trigonal Tl<sub>2</sub>SiF<sub>6</sub> (P-3m1)
functional: the Bethe-Salpeter equation (on r2SCAN's bands)
lowest singlet exciton binding energy from the Bethe–Salpeter equation: 0.999 eV
energy offset ΔE of the lowest optically bright exciton from the lowest singlet state: 0.000 meV
energy of the first non-dark singlet exciton relative to the lowest singlet: 0.000 meV
total oscillator strength of the lowest bright exciton: 15.82 per nm³
polarization-maximized oscillator strength of the lowest bright excitonic transition: 23.7 per nm³
exciton singlet–triplet splitting: 1189.3 meV